bixbyite indium oxide [Ia-3, no. 206], substitutional Co impurity at the In site, charge -1, spin 3/2, on the In site with 6 O at a mean 2.19 Å, about C2 symmetry, nucleus: In with 6 O at 2.11 to 2.25 Å, 3.83 Å from the atom with the most spin, mean of 2 alike
functional: PBEsol on HSE06 geometries
remark: rough, as it's sensitive to the k-mesh; the isotropic part lacks core polarization
¹¹⁵In isotropic hyperfine constant: 12.9 MHz
b(¹¹⁵In) (A∥ = a + 2b): 0.81 MHz